wurtzite-type ZnO containing Sc at 8.33% of cation sites and charge-balancing cation vacancies at 4.17% of cation sites, σ = 0, single SQS configuration, Zn42Sc4O48
functional: r2SCAN meta-GGA
remark: not checked against measurements
longitudinal sound speed along c at open circuit: 5.95 km/s

wz-AlN:Be,Ti with 4.17% Be and 4.17% Ti as percentages of all cation sites, σ = 0, single SQS configuration, Al44Be2Ti2N48
functional: r²SCAN+rVV10
longitudinal sound speed along c at open circuit: 10.86 km/s

wurtzite AlN with Mg on 25% of the cation sites and Hf on 25% of the cation sites, with the dopants filling adjacent basal planes in turn, stress-free, Al24Mg12Hf12N48 cell
functional: GGA-PBEsol
longitudinal sound speed along c at open circuit: 6.79 km/s

wurtzite-type ZnO containing Y at 4.17% of cation sites and charge-balancing cation vacancies at 2.08% of cation sites, σ = 0, single SQS configuration, Zn45Y2O48
functional: HSE06 hybrid DFT
remark: not checked against measurements
longitudinal sound speed along c at open circuit: 6.33 km/s

wz-GaN:Ca,Ge with 4.17% Ca and 4.17% Ge as percentages of all cation sites, σ = 0, single SQS configuration, Ga44Ca2Ge2N48
functional: r²SCAN+rVV10
remark: not checked against measurements
longitudinal sound speed along c at open circuit: 7.96 km/s

wurtzite-type ZnO containing Ga at 12.5% of cation sites and charge-balancing cation vacancies at 6.25% of cation sites, σ = 0, single SQS configuration, Zn39Ga6O48
functional: HSE06 hybrid DFT
remark: not checked against measurements
longitudinal sound speed along c at open circuit: 6.02 km/s

wurtzite Zn0.67Mg0.33O with Ga on 8.33% of the cation sites and compensating vacancies on 4.17% of the cation sites, stress-free, one quasi-random Zn26Mg16Ga4O48 cell
functional: r2SCAN meta-GGA
remark: not checked against measurements
longitudinal sound speed along c at open circuit: 6.35 km/s